DFT results

crystal	symmetry	case	functional	remark	result
Pb4CdS2Se3	R-3m	on the lattice of Pb4MgS2Se3	HSE06	-	theoretical Eg^dir 0.892 eV; mh* (harmonic average over directions) 0.208 m_0; isotropic shear modulus μ (Hill approximation) 25.73 GPa; VRH Young's modulus 67.68 GPa; C11 91.98 GPa; C12 44.67 GPa
LiGaSTe	Cc	-	PBEsol	-	theoretical Eg^dir 2.090 eV
LaAu	P63/mmc	-	LDA	doubtful: it relaxed to a cell whose proportions differ from the given one's by over 8%	electronic DOS in a window of about ±0.2 eV centered on the Fermi energy 1.015 states/eV per atom; average electron speed at the Fermi level 2.533 10⁵ m/s
orthorhombic AlHf4In	Cmmm	-	r2SCAN	-	formation energy from the elements -0.23 eV per atom
trigonal NbSSe5Ti2	P3m1	+3% (0001) biaxial strain, out-of-plane dimension fixed	r2SCAN+rVV10	doubtful	electronic DOS in a window of about ±0.2 eV centered on the Fermi energy 0.457 states/eV per atom
Pt2RhCo4Ni	P4/mmm	-	r2SCAN	-	isotropic aggregate VP 5.143 km/s; polycrystalline shear wave velocity 2.746 km/s; elastic Debye temperature θD 392.7 K
tetragonal Cl2HK	I4/mcm	-	TM	doubtful: it includes the strain energy of another functional's geometry	formation energy from the elements -1.32 eV per atom
rhombohedral Mg5Se4Te	R3m	-	PET-MAD-S 1.6 (machine-learned potential)	-	lowest zone-center optical phonon frequency (negative if imaginary) 32.73 cm⁻¹
CH4N2Se	P-421m	+3% biaxial strain in the (001) plane, other dimensions held	rVV10	doubtful	effective mass of electrons 1.76 m_0
Li4TiS4	I-42m	-	PBEsol	-	elastic Debye temperature θD 328.4 K
tetragonal VZr8	I4/mmm	+3% (001) biaxial strain, out-of-plane dimension fixed	PBEsol	doubtful	E_strain 22.04 meV atom⁻¹
tetragonal Cu2In2O5Se2Sr3	I4/mmm	-	N12	doubtful: it includes the strain energy of another functional's geometry	formation energy from the elements -1.60 eV per atom